Computed values

Within DFT (PBEsol), a slab model of the (10-10) surface of PtScSn (around 8 Å in thickness) is found to have a unit-cell edge length a of 4.498 angstrom, a b of 6.670 angstrom, an average nearest-neighbour interatomic distance of 2.693 angstrom and an out-of-plane distance between the outermost atoms of 6.763 angstrom.
Within vdW-DF-cx, Na$_{Cr}$ in C15 Cr$_{2}$Nb (1 of 16 replaced) is found to have a density of states N(E) averaged over approximately E$_{F}$ ± 0.4 eV of 0.948 states/eV per atom.
Nb$_{Mo}$ in MoO$_{5}$V in P4/n, No. 85 (1 of 4 replaced) was studied in OFR2 (remark: doubtful: it includes the strain energy of another functional's geometry), where its substitution energy equals -2.2 eV.
Au$_{2}$Ga$_{2}$Sb in P6$_{3}$/mmc, No. 194 was studied in DFT (r2SCAN), where its unit-cell edge length a equals 4.322 angstrom and its length of lattice vector c equals 12.97 angstrom.